Simulation summary

Ti(NH)Br₃* → TiBr₃* + NH* on N/Ti-terminated TiN(100); rev-vdW-DF2 (remark: this method missed its lab check); activation energy (E_a) relative to the adsorbed reactant state 2.60 eV